DFT results

Crystal; Symmetry; Case; Functional; Total spin magnetic moment of the cell [μ_B]; Maximum site-projected spin moment [μ_B]
CdSiMoO₆; P312; neutral O vacancy, 27-atom cell; GGA-PBEsol; 2; 0.698